At the r2SCAN shifted to the HSE06 gap level, ZrP2O7 [#14] shows a refractive index at 589 nm (along b) of 1.62, a refractive index at 589 nm (perpendicular to the ab plane) of 1.62 and a refractive index at 589 nm (along a) of 1.65.

According to r2SCAN+rVV10 shifted to the HSE06 gap, RbLi2Br2Cl [#63] has a refractive index at 589 nm (along a) of 1.67, a refractive index at 589 nm (along b) of 1.66 and a refractive index at 589 nm (along c) of 1.67.